First-principles data

[DD-PBE0 on HSE06 geometries] tetragonal zirconium orthosilicate in I4_1/amd, La_Zr, charge 0, spin 1/2, about C1 symmetry, nucleus: Si with 4 O at 1.61 to 1.66 Å, 2.86 Å from the atom with the most spin (remark: the defect's images may have set the spin's place): net spin on the atom (in its Voronoi cell) = -0.004 electrons
[RPBE//rev-vdW-DF2] the reaction Ni(iPr-amd)2* → Ni(CH3CH(CH2)NC(CH3)NCH(CH3)CH3)(iPr-amd)* + H* on Al/Ni-terminated NiAl(110) precovered with 21.9 Ni per nm², 1.64 nm² cell, iPr-amd: N,N'-diisopropylacetamidinate (remark: the barrier may be far too high, as the path may not begin at the reactant's lowest pose; the surface itself rearranges; the program warned about an electronic state): energy of the transition state relative to the gas-phase reactant = 0.31 eV
[HISS] rutile stannic oxide, Sc_Sn, total spin moment of 2 μB in the +1 charge state and 1 μB in the 0 charge state (remark: such values missed their lab check): vertical emission energy if radiative (electron capture at charge +1) = 1.61 eV, vertical photoionization energy (hole release from charge +1) = 2.44 eV
[r2SCAN on r2SCAN+rVV10 geometries] freestanding HfO2 membrane with (100) faces and 6 cation layers, derived from the polar oIII polymorph (Pca2_1), polarization along c, H2O adsorbed on both sides, 4 per side per 25 Å² surface cell (remark: the same calculation in r2SCAN+rVV10 missed its lab check; the bare film is only metastable): energy change from the bare film (per H2O taken up, negative if favorable) = -1.066 eV
[DD-r2SCAN] alpha-quartz silicon dioxide, nearest-neighbor Ge_Si–H_i pair, total spin moment of 1 μB in the 0 charge state and 0 μB in the -1 charge state (remark: it has rearranged away from the named sites; one charge is never the lowest (negative U)): mass-weighted displacement ΔQ between the charge states (0/-1) = 5.21 amu^½ Å, largest displacement of an atom between the charge states (0/-1) = 0.53 Å
[rev-vdW-DF2] the reaction cyclo[C(CH2CH3)(SiI)CHCHCHCH]* → (EtCp)* + SiI* on Ni/Si-terminated NiSi(010) (axes b < a < c) (remark: not checked against measurements): reaction energy (each species adsorbed separately) = -0.43 eV
[ωB97M-V/C-PCM//B3LYP-D4] BF2-OSi(OH)3 + H2F3⁻ reaction in water (B–O cleavage, borosilicate glass cluster model), explicit solvation by 3 further H2O, 1 mol dm⁻³ etchant, by an associative mechanism (remark: this method missed its lab check): Gibbs energy of the reactant complex relative to the separated reactants (25 °C) = 5.6 kJ/mol, Gibbs energy of the first intermediate relative to the separated reactants (adduct, 25 °C) = -29.4 kJ/mol, Gibbs energy of the second intermediate relative to the separated reactants (adduct, 25 °C) = -11.7 kJ/mol, Gibbs energy of the third transition state relative to the separated reactants (B-F forms and B-O breaks, 25 °C) = 26.4 kJ/mol, Gibbs energy of the product complex relative to the separated reactants (25 °C) = -71.3 kJ/mol
[HSE06 (relaxed in HSE06)] an O vacancy in amorphous In-Ga-Zn oxide (In:Ga:Zn = 4:1:1) (remark: a learned potential made the glass; not checked against measurements): standard deviation over samples of the long-range migration barrier from the deepest site (charge +2) = 0.20 eV
[HSE06-D3(BJ)//r2SCAN+rVV10] a-Si3N4 surface at coverages of 4.3 nm⁻² for NH2 and 4.3 nm⁻² for NH, etch step (*N)Si(OH)3 + H2O(g) + H2O(g) → *NH + H2O(g) + Si(OH)4(g) (H2O breaking the last Si-N back bond, with a second H2O as the proton's relay; once the site has reacted with 2 H2O), at the silicon atom originally bound to oxygen at 1.62, 1.64 and 1.64 Å and to nitrogen at 1.75 Å, with the 1.75 Å bond being cleaved, 1.16 nm² slab model (remark: its edge-sharing tetrahedra may be unusually reactive; one patch of a glass that a learned potential made; one site of one small amorphous model; the surface is metastable, as it has a lower form): calculated gap of the thin slab with its surface states (after the step, with any gaseous product gone) = 4.46 eV, highest occupied level of the slab (after the step, with any gaseous product gone, relative to vacuum) = -5.30 eV, lowest unoccupied level of the slab (after the step, with any gaseous product gone, relative to vacuum) = -0.84 eV
[r2SCAN+rVV10] single Bi adatom at an A step (with a square microfacet) of Rh(111) (remark: the slab's magnetism may be an artefact): energy at the step's foot relative to the terrace = -0.929 eV
[rev-vdW-DF2 on r2SCAN+rVV10 geometries] a-SiC:H with 42 at.% H (modeled as Si40C44H60), reaction Si-CH3 + CH3OH → Si-OCH3 + CH4 of one molecule with one Si-CH3 bond, one representative site: d(Si–C) = 1.89 Å, attacked Si neighbors 4 C, leaving C neighbors 3 H + 1 Si, ∠Si–C–X = 111°, 111°, 112° from this bond (remark: not checked against measurements; the glass is a bond-switching model): energy of the molecule beside the bond before it reacts (relative to the free gas and the empty glass) = 0.62 eV
[RPBE ΔSCF on r2SCAN+rVV10 geometries] bare Ru(0001), C atom (bonded to 3 H and C) of intact adsorbed HNEtMe, coverage 0.99 per nm² (remark: not checked against measurements): core-level C 1s binding-energy shift (relative to C bonded to 3 H and C in gaseous HNEtMe, after adding the adsorbate-free surface's work function) = -1.01 eV
[rev-vdW-DF2] reaction AlH2(N(CH3)3)* → AlH(N(CH3)3)* + H* on Al/Cu-terminated θ-CuAl2(101) (remark: this method puts whole depositions too far uphill): reaction energy (each species adsorbed separately) = -0.20 eV
[HSE06 ΔSCF on r2SCAN geometries] amorphous Ga-Zn-O with Ga:Zn = 1:2, hydroxyl's O at an O vacancy holding two H (charge +2) (remark: a learned potential made the glass; without the cell's charged background, about 0.2 eV higher per unit of positive charge; some sites include a lasting rearrangement of the glass): core-level O 1s binding-energy shift (relative to its element's mean in the defect-free film, mean over 7 sites) = 1.60 eV, core-level O 1s binding-energy shift (relative to its element's mean in the defect-free film, lowest of 7 sites) = 0.81 eV, core-level O 1s binding-energy shift (relative to its element's mean in the defect-free film, highest of 7 sites) = 2.21 eV
[G0W0@ωB97X-D3(BJ)//ωB97X-D3(BJ)] gaseous ZrCl2Br, name: bromodichlorozirconium (remark: not checked against measurements): binding energy of occupied level 7 (counted from the highest, with levels of like energy grouped) = 13.2 eV, binding energy of occupied level 8 (counted from the highest, with levels of like energy grouped) = 13.6 eV, binding energy of occupied level 9 (counted from the highest, with levels of like energy grouped) = 23.8 eV, binding energy of occupied level 10 (counted from the highest, with levels of like energy grouped) = 24.7 eV, binding energy of occupied level 11 (counted from the highest, with levels of like energy grouped) = 38.0 eV, binding energy of occupied level 12 (counted from the highest, with levels of like energy grouped) = 38.7 eV
[r2SCAN] Si diffusion along the Σ11 (113)[1-10] symmetric tilt grain boundary in bcc Mo (remark: this method missed its lab check): segregation energy from its most stable site in bulk Mo (negative if bound) = -1.39 eV